First-principles data

## adlayer of MeCp on Al/Sc-terminated Al3Sc(111), in-plane cell area 1.16 nm²
optB88-vdW//rev-vdW-DF2 results
remark: not checked against measurements; the surface itself rearranges
mean formation energy per adsorbate at 3.4 per nm², against CH4(g) and H2(g): 5.32 eV

## HfSiO4 (I41/amd), vacancy of Si, net spin 2 μB at charge 0 and 1 μB at charge -1
HISS results
remark: the same atoms are lower as another defect; such barriers missed their lab check, and real ones can be far lower
Marcus barrier for electron capture in charge state 0: 2.09 eV
Marcus barrier for hole capture in charge state -1: 0.21 eV

## Mo3Al (Pm-3n)
r2SCAN results
formation energy from the elements: -0.26 eV/atom

## decomposition of chemisorbed or physisorbed AlCl3F to surface-bound AlCl3 and F on Al/Rh-terminated RhAl(110)
RPBE//rev-vdW-DF2 results
remark: this method puts whole depositions too far uphill
reaction energy E_rxn, non-interacting separate adsorbates: 0.42 eV

## bare NiSi(010), in the setting Pnma, whose b is the shortest axis, C atom (bonded to 3 H and Zn, and to Ni of the surface) of intact adsorbed ZnMe2, coverage 0.89 per nm²
RPBE ΔSCF on r2SCAN+rVV10 geometries results
remark: not checked against measurements; the thin slab distorts; the surface is metastable, as it has a lower form; at best metastable, as a reacted form is lower
core-level C 1s binding-energy shift (relative to C bonded to 3 H and Zn in gaseous ZnMe2, after adding the adsorbate-free surface's work function): -1.76 eV

## Ru(0001), with a quarter layer of O in hcp hollows (2×2), Cl atom (in Cl2Si; bonded to Si) of reacted SiHCl3 (split into Cl2Si (on O and Ru), H (on Ru) and Cl (on Ru)), coverage 0.99 per nm²
r2SCAN ΔSCF on r2SCAN+rVV10 geometries results
remark: its lab check passed, but had no case like this; other products may be lower
Cl 2p3/2 BE (vs. E_F, one-point calibration to experiment): 198.75 eV

## one F atom replacing one O atom in amorphous Ga-Zn oxide (Ga:Zn atomic ratio 1:2), in place of an O atom that was bonded to four Zn atoms at 1.96, 1.97, 1.99 and 2.00 Å
HSE06 results
remark: a learned potential made the glass; not checked against measurements; one site in one model
E_c − ε(-1/+1): -0.39 eV

## InGaZnO4 (indium gallium zinc oxide) (P2/m), complex formed by interstitial F and interstitial H, Ga and Zn ordered in rows, charge +1, spin 1/2, about C1 symmetry, nucleus: Ga with 4 O at 1.81 to 1.86 Å, 2.6 Å from the atom with the most spin
r2SCAN on HSE06 geometries results
remark: a lower, rearranged state exists
⁶⁹Ga quadrupole coupling constant: 16.5 MHz
Voronoi atomic spin population ρ: -0.006 electrons